{"compound": "Sn3VS2Se6", "space_group": "#156", "method": "SevenNet-0 (machine-learned potential)", "remark": "doubtful: it includes the strain energy of another functional's geometry", "formation energy from the elements [eV/atom]": -0.40}
{"compound": "HfScNO2", "space_group": "#24", "method": "MACE-MPA-0 (machine-learned potential)", "formation energy from the elements [eV/atom]": -2.85}